At the r²SCAN+rVV10 level, a-Al0.53Y0.47O0.83N0.447 (remark: a learned potential made the glass) shows a density d of 4.18 g/cm³.